First-principles data

According to r2SCAN, an O atom (bonded to 2 In, 1 Ga and 1 Zn; 3.19 Å from the defect) at interstitial H (charge +1; as a hydroxyl; nearest metals Zn at 2.3 Å, Ga at 2.4 Å, Zn at 2.4 Å, In at 2.6 Å and Zn at 2.7 Å) in amorphous InGaZnO4 (cooled at 3 K/ps) (remark: such values missed their lab check; a learned potential made the glass) has an electric quadrupole coupling constant C_Q of the O-17 nucleus of -2.93 MHz and a quadrupole asymmetry parameter η of 0.55.